Calculated properties

At the DFT-LDA level, an indium dopant on a tin site in C5 Si4 Sn1 (P3m1, No. 156) (1 out of 4) (remark: doubtful: it includes the strain energy of another functional's geometry) shows a substitution energy of 0.81 eV.